Computed values

With r2SCAN, we obtain for NaCaSb3O9 (R-3) a mass density of 5.13 g/cm³, an energy relative to the most stable decomposition products of 1 meV atom⁻¹ and a crystal binding energy relative to isolated atoms of 4.57 eV atom⁻¹.